DFT results

* HCO* → CO* + H* on the Si/Ti-terminated C54-TiSi$_{2}$(131) surface (lattice parameters a < b < c): r2SCAN+rVV10//rev-vdW-DF2 (remark: not checked against measurements) energy change of the surface reaction, each species adsorbed on its own 0.34 eV